Compound, Symmetry, Case, Functional, Remark, Energy of NH3's fragments side by side in RPBE [eV]
orthorhombic Hf₃CN₂, "Immm, orthorhombic", (010) face, RPBE, "on (010), N next to Hf, H to C", -0.19
cubic Mn₂FeSi, "F-43m, cubic", (110) face, RPBE, "on (110), next to Fe and Mn", -0.48
Ni2HfGa, Fm-3m, (110) surface, RPBE, "on (110), next to Hf and Ni", -1.39
monoclinic Sc₅TiN₆, "C2/m, monoclinic", (131) face, RPBE, "on (131), N next to Sc, H to N", 0.04
kappa-phase Zr₉Mo₄B, -, (10-10) face, RPBE, "on the first side of (10−10), N next to Zr, H to Mo and Zr", -2.09